First-principles data

1. wurtzite aluminum nitride [P6_3mc], Re_Al, net spin 1 μB at charge +3 and 2 μB at charge +2: HSE06 (remark: such values missed their lab check) emission linewidth at 0 K for electron capture by the +3 charge state 0.55 eV
2. a-SiO2 surface at a coverage of 4.1 OH/nm², band of the antisymmetric C-H stretch of CH3 bonded to C (mixed with the antisymmetric C-H stretch of CH3 bonded to N; 3 modes per cell) at the reacting site before the step (O)2Hf(NEtMe)2* + H2O → (O)2Hf(NEtMe)(OH)* + HNEtMe (earlier: Hf(NEtMe)4 binds at O-H and loses NEtMe as HNEtMe, then the grafted group loses NEtMe as HNEtMe to another O-H), 1.5 nm² cell: r2SCAN+rVV10 (remark: such values missed their lab check in r2SCAN+rVV10; one small patch, and a learned potential made the glass) ω_harm (lowest mode of the band) 3103 cm^-1, harmonic frequency ω of the band's highest-frequency mode 3109 cm^-1
3. silicon carbodiimide nitride (Si2CN4) [Aea2], Ru_C, with the pure elements as reservoirs: r2SCAN with HSE06 band edges (remark: not converged with the cell's size; not checked against measurements) ΔH_f (E_F = E_VBM + E_g/2) 4.93 eV, lowest-formation-energy charge state at midgap -1 e
4. B substituting for Si at the (211) twin boundary in C11b MoSi2, substituting for Si 2.0 Å from the boundary plane, one solute atom per 0.85 nm²: r2SCAN (remark: not checked against measurements) solute binding energy relative to a substitutional site in bulk MoSi2, negative if bound -0.28 eV